Computed values

Formula & System & Theory & Remark & Initial-state ΔBE(O 1s) vs. the O mean in the defect-free film [eV] & ΔE_B(O 1s, initial state) with respect to the same site in the defect-free cell [eV] \\
\hline
a-InGaZnO4 (cooling rate 3 K/ps) & O atom (bonded to 2 Ga and 2 Zn; to 2 Ga and 1 Zn without the defect; 2.20 Å from the defect) at an O vacancy (charge 0; the missing O was bonded to 2 Ga and 1 Zn; nearest metals Zn at 1.4 Å, Ga at 1.6 Å, Ga at 2.6 Å, Ga at 3.2 Å and Zn at 3.5 Å) & r2SCAN meta-GGA & not checked against measurements; a learned potential made the glass; with the core hole its sign may differ & -0.30 & -0.11 \\